Computed values

crystal; case; functional; remark; result
adsorbed Al(CH3)2Cl on NiAl(110) (mixed Al/Ni termination, PF3 precoverage 3.2 nm⁻²); in-plane cell area 0.94 nm²; optB88-vdW//rev-vdW-DF2; "the same calculation in rev-vdW-DF2 missed its lab check on clean surfaces; it may split as it lands"; "ΔE_ads (negative for stable adsorption) -0.94 eV; change in adsorbate binding energy from the clean surface (positive = weakened, negative = strengthened) 0.28 eV"
I atom adsorbed on Rh(111) at a Cl precoverage of 6.0 nm⁻²; in-plane cell area 1.01 nm²; optB88-vdW//rev-vdW-DF2; the same calculation in rev-vdW-DF2 missed its lab check on clean surfaces; "ΔE_ads (negative for stable adsorption) -2.78 eV; change in adsorbate binding energy from the clean surface (positive = weakened, negative = strengthened) 0.53 eV"
MoF5 on C2H5/Mo(110) at a precoverage of 3.6 C2H5/nm²; in-plane cell area 1.12 nm²; RPBE//rev-vdW-DF2; "the same calculation in rev-vdW-DF2 missed its lab check on clean surfaces; it may split as it lands"; ΔE_ads (negative for stable adsorption) -2.34 eV
MeOH adsorbed on Ge(111), with one H on each top Ge atom; adsorbed as the whole molecule, 0.80 per square nanometre; RPBE-D3//r2SCAN+rVV10; not checked against measurements; binding energy to the surface (negative if bound) -0.18 eV